DFT results

When holes in CdZn3Te4 (space group P-43m) is calculated with PBEsol on HSE06 bands + spin-orbit coupling, the total density-of-states effective mass at 300 K is 0.78 m_e, the effective density of states (300 K) is 1.7 ×10¹⁹ per cm³, the modelled thermopower at 300 K for a carrier density of 1 × 10¹⁸ cm⁻³ is 430 μV K⁻¹, the modelled peak thermoelectric power factor at 300 K is 14 μW/(cm K²), the high-frequency relative permittivity is 7.30 and the low-frequency dielectric constant ε(0) is 10.0.
When rhombohedral NaErS2 (space group #166) (at T = 300 K) is calculated with r2SCAN meta-GGA, the frequency ω at which the normalized cumulative κL reaches 50% is 68 cm⁻¹ and the frequency ω at which the normalized cumulative κL reaches 90% is 136 cm⁻¹.
We ran r2SCAN meta-GGA on L12 FeNi3 (space group #221) and found that its average on-site force constant of Fe is 161 N/m and its average on-site force constant of Ni is 163 N/m.
When tetragonal MgTi2O4 (space group #88) is calculated with r²SCAN+U, the mass-specific heat capacity at 300 K is 0.717 J g⁻¹ K⁻¹.
When rhombohedral ordered In0.5Al0.5Sb (space group #160) is calculated with r²SCAN+rVV10, the pressure dependence ∂νi/∂P of the highest-frequency vibration is 6.5 cm-1/GPa, the mode Grüneisen parameter of the highest-frequency phonon is 1.07, the γ_min for phonon modes with ω ≥ 50 cm-1 is 0.8 and the B is 51 GPa.
When trigonal Ba2SrS3 (space group #164) is calculated with r²SCAN and r²SCAN+rVV10, the high-frequency relative permittivity is 4.40, the lattice contribution to the static dielectric constant is 7.45, the refractive index is 2.10, the birefringence magnitude is 0.004, the sub-bandgap reflectance is 0.126 and the electronic dipole polarizability is 23.4 Å³ per formula unit.
We ran HSE06 hybrid DFT on triclinic MnIn(BO3)2 (space group #2) and found that its high-frequency relative permittivity is 3.77, its refractive index is 1.94, its birefringence magnitude is 0.230, its sub-bandgap reflectance is 0.103 and its electronic dipole polarizability is 11.2 Å³ per formula unit.
When orthorhombic BaZnCl4 (space group #60) is calculated with r²SCAN and r²SCAN+rVV10, the max. polar LO freq. is 319 cm⁻¹.
When hexagonal Ti6Si2B (space group #189) is calculated with r2SCAN meta-GGA, the room-temperature resistivity is 28.0 uOhm cm.
We ran r²SCAN+rVV10 on orthorhombic AuF2 (space group #64) and found that its average on-site force constant of Au is 244 N/m and its average on-site force constant of F is 90 N/m.
When triclinic CaFe2(P2O7)2 (space group #2) is calculated with r²SCAN+U, the average phonon frequency of the Ca atoms is 159 cm⁻¹, the average phonon frequency of the Fe atoms is 253 cm⁻¹, the average phonon frequency of the P atoms is 643 cm⁻¹ and the average phonon frequency of the O atoms is 520 cm⁻¹.
We ran r²SCAN+rVV10 on mackinawite (FeS) and found that its elastic compliance sum S11 + S12 at 0 K is 9.06 1/TPa, its elastic compliance S13 at 0 K is -5.00 1/TPa and its elastic compliance S33 at 0 K is 41.5 1/TPa.
When rhombohedral Nb2O3 (space group #148) (at T = 300 K) is calculated with r2SCAN meta-GGA, the κL is 13 W/mK, the isotopically pure lattice thermal conductivity is 13 W/mK, the lattice thermal conductivity at a grain size of 100 nm is 6.2 W/mK, the lattice heat diffusivity is 5.5 mm²/s, the ρc_v is 2.35 MJ/(m³ K) and the anharmonic phonon line width in % of frequency (heat-capacity-weighted average) is 0.83.
When MgPdSn (space group F-43m) is calculated with PBEsol + spin-orbit coupling, the relative increase in electrical resistivity with temperature at 300 K is 0.35 % per K, the resistivity ρ at T = 77 K is 1.2 uOhm cm, the ρ_wire (8 nm, 300 K, best of three axes) is 17 uOhm cm, the electronic mean free path λ at T = 300 K weighted by contribution to the current is 15 nm, the Drude scattering time τ at 300 K is 14 fs and the κel at 300 K from the Wiedemann–Franz relation is 110 W/mK.
We ran r²SCAN + spin-orbit coupling on valence-band holes in trigonal In2SeS2 (space group #164) (remark: The undoped crystal's own electrons and holes change the coefficient by 10 μV/K or more up to 10¹⁸ per cm³ at 600 K and up to 10²⁰ at 900 K, and the second set's often at heavier doping and lower temperature too. Those values, of which some even have their sign reversed, hang on the gap, and on giving electrons and holes the same relaxation time. r2SCAN usually makes a gap too narrow. HSE06 gives these bands a gap of 1.02 eV) and found that its peak relaxation-time-normalized power factor at 300 K is 33 ×10¹⁰ W/(m K² s), its peak relaxation-time-normalized power factor at 600 K is 74 ×10¹⁰ W/(m K² s) and its peak relaxation-time-normalized power factor at 900 K is 110 ×10¹⁰ W/(m K² s).
We ran r2SCAN meta-GGA on orthorhombic LiCdPO4 (space group #33) (remark: signs depend on the cell's orientation) and found that its piezoelectric constant d15 is -0.6 pC/N, its piezoelectric constant d24 is -6.0 pC/N, its piezoelectric constant d31 is 3.3 pC/N, its piezoelectric constant d32 is -9.6 pC/N and its piezoelectric constant d33 is -0.7 pC/N.
When Ti4CO (space group I41md) is calculated with r2SCAN meta-GGA, the room-temperature resistivity is 37.0 uOhm cm.
When monoclinic CdSbO2F (space group #11) is calculated with r²SCAN+rVV10 (remark: has imaginary modes), the phonon ω_min (imaginary modes negative) is -32 cm⁻¹, the ω_max is 685 cm⁻¹ and the frequency of the uppermost LO branch as q → 0 is 679 cm⁻¹.
When trigonal Sc2In4O9 (space group #165) is calculated with r2SCAN meta-GGA, the calculated smallest valence-to-conduction band separation at the same k-point is 3.18 eV.
We ran r2SCAN meta-GGA on CNAS (Ca3Al3NbSi2O14) and found that its thermal pressure coefficient along the a axis at 300 K is 2.5 MPa/K, its temperature derivative of thermal pressure in the b direction at 300 K is 2.5 MPa/K and its compressive thermal stress along c per unit temperature rise in a fixed cell at 300 K is 2.8 MPa/K.
When electrons as charge carriers in triclinic ZnIn2TeS3 (space group #1) is calculated with r²SCAN + spin-orbit coupling, the peak relaxation-time-normalized power factor at 300 K is 1.7 ×10¹⁰ W/(m K² s), the peak relaxation-time-normalized power factor at 600 K is 5.7 ×10¹⁰ W/(m K² s) and the peak relaxation-time-normalized power factor at 900 K is 13 ×10¹⁰ W/(m K² s).
When orthorhombic Rb2Zn3S4 (space group #72) is calculated with r2SCAN meta-GGA, the electron Fröhlich coupling constant is 1.55, the electron-polaron binding energy Eb is 43 meV, the polaron mass for electrons is 0.36 m_e and the effective longitudinal optical phonon frequency is 27 meV.
When γ-Zn3(PO4)2 (at T = 300 K) is calculated with r2SCAN meta-GGA, the frequency ω at which the normalized cumulative κL reaches 50% is 55 cm⁻¹ and the frequency ω at which the normalized cumulative κL reaches 90% is 217 cm⁻¹.
We ran r²SCAN + spin-orbit coupling on electrons in Cu3AsSe2S2 (space group C2) (remark: The undoped crystal's own electrons and holes change the coefficient by 10 μV/K or more up to 10²⁰ per cm³ at 300 K, up to 10²¹ at 600 K and up to 10²¹ at 900 K, and the second set's often at heavier doping and lower temperature too. Those values, of which some even have their sign reversed, hang on the overlap, and on giving electrons and holes the same relaxation time. r2SCAN can close a real gap. HSE06 gives these bands a gap of 0.21 eV) and found that its S (300 K, doping 1e+18 cm⁻³) is 29 μV K⁻¹, its S (300 K, doping 1e+19 cm⁻³) is 28 μV K⁻¹, its S (300 K, doping 1e+20 cm⁻³) is 23 μV K⁻¹ and its S (300 K, doping 1e+21 cm⁻³) is -26 μV K⁻¹.